Simulation summary

Q: What does r2SCAN+rVV10 give for Sn-doped antipolar orthorhombic Pbca ZrO2 with 6.25% of the cation sites occupied by Sn (lattice-matched to the polar phase's (111) plane under -2% biaxial strain, own minimum-energy orientation, cation disorder from a single Zr30Sn2O64 SQS)?
A: The crystal volume per cation-sublattice site is 32.93 Å^3 and the σ∥ (mean in-plane stress, tensile positive) is -7.2 GPa.

Q: What does r2SCAN+rVV10 give for hafnium-doped wurtzite Al0.75Sc0.25N (6.25% of the cation sites) with 2.08% compensating cation vacancies ((0001) film, -1% biaxial strain, one Al32Sc12Hf3N48 SQS, lowest-barrier unconstrained switching path found, 48 f.u.)?
A: The VTS per cation is 22.69 Å^3, the (c/a)_TS is 1.539 and the calculated E_gap (at the transition state) is 2.74 eV.

Q: What does r2SCAN+rVV10 give for polar orthorhombic (Pca21) Hf0.5Zr0.5O2 with Ca on 3.12% of the cation sites and W on 3.12% of the cation sites (stress-free, one quasi-random Hf15Zr15CaWO64 cell, uniform polarization reversal with the polar and spacer layers swapping roles)?
A: The VTS per cation is 33.74 Å^3 and the calculated E_gap (at the transition state) is 3.16 eV.

Task: estimate the r2SCAN+rVV10 result for layered hexagonal (held flat) Al0.75Sc0.25N with Mg on 4.17% of the cation sites and Si on 4.17% of the cation sites (stress-free, one quasi-random Al32Sc12Si2Mg2N48 cell).
Answer: crystal volume per cation-sublattice site 21.22 Å^3 and axial ratio c/a 1.249